DFT results

With HSE03, we obtain for Si substituting for P in a sheet of RhPCl2 (1 in 9) (remark: doubtful: the cell's symmetry or starting geometry may have kept it from a lower structure) a calculated widest gap in the density of states around EF of 1.852 eV, a calculated energy of the lowest unoccupied state relative to the highest occupied state of 0.453 eV and a max. atomic spin moment ms of 0.294 Bohr magnetons.

Calculations on a neutral vacancy on the Ti sublattice (V_Ti) in tetragonal Cu4TiTe4 (space group I-42m) (36-atom cell) with HSE06 (remark: doubtful: the moment doesn't fit the electron count, so bands are partly filled on this k-mesh) yield a calculated widest gap in the density of states around EF of 0.745 eV, a calculated energy of the lowest unoccupied state relative to the highest occupied state of 0.000 eV, a net spin magnetization integrated over the cell of 1.512 Bohr magnetons and a max. atomic spin moment ms of 0.140 Bohr magnetons.

Calculations on a substitutional Fe dopant (Fe_Ge) in hexagonal-diamond germanium (1 in 48) with sX-LDA (remark: doubtful) yield a calculated widest gap in the density of states around EF of 0.652 eV and a calculated energy of the lowest unoccupied state relative to the highest occupied state of 0.351 eV.

Calculations on a Nb-for-Sn substitution (Nb_Sn) in tetragonal CdZnSnSe4 (space group I-4) (1 in 5) with r2SCAN+D3(BJ)-ATM yield a calculated widest gap in the density of states around EF of 1.340 eV and a calculated energy of the lowest unoccupied state relative to the highest occupied state of 0.217 eV.

With HSE06, we obtain for a neutral vacancy on the O sublattice (V_O) (site 4 of 5) in triclinic Li2UMo2O10 (space group P-1) (30-atom cell) a calculated widest gap in the density of states around EF of 3.068 eV and a calculated energy of the lowest unoccupied state relative to the highest occupied state of 1.554 eV.

With DSH, we obtain for tetragonal Rb2VF4 (space group I4/mmm) a calculated widest gap in the density of states around EF of 6.623 eV, a calculated energy of the lowest unoccupied state relative to the highest occupied state of 6.623 eV and a max. atomic spin moment ms of 2.491 Bohr magnetons.

Calculations on magnesium aluminum oxide spinel with HSE06+SOC yield a calculated widest gap in the density of states around EF of 7.181 eV and a calculated energy of the lowest unoccupied state relative to the highest occupied state of 7.181 eV.

With LDA, we obtain for a neutral K interstitial (K_i) in monoclinic potassium tetrafluoromanganate(III) (space group P2_1/c) (24-atom cell) a calculated widest gap in the density of states around EF of 0.248 eV and a calculated energy of the lowest unoccupied state relative to the highest occupied state of 0.000 eV.